Al (Fm-3m), free-standing 1.15 nm thick (111) film, 5 atomic layers, 300 K, current along [1-21] / RPBE on rescaled r2SCAN geometries (remark: not checked against measurements) / ballistic conductance per width (Fermi level shifted by -0.2 eV) 20.7 G₀/nm / ballistic conductance per width (Fermi level shifted by -0.1 eV) 20.8 G₀/nm / ballistic conductance per width (Fermi level shifted by +0.1 eV) 20.9 G₀/nm / ballistic conductance per width (Fermi level shifted by +0.2 eV) 21.0 G₀/nm
gas-phase reaction TiCp(OMe)3 + SiH4 → TiCpH(OMe)2 + SiH3(OMe) / PBE0-D3(BJ) / magnitude of the transition state's imaginary frequency 228 cm-1 / Si-H distance in the transition state (breaking bond) 1.610 Å / Ti-O distance in the transition state (breaking bond) 2.013 Å / Ti-H distance in the transition state (forming bond) 1.916 Å / O-Si distance in the transition state (forming bond) 1.828 Å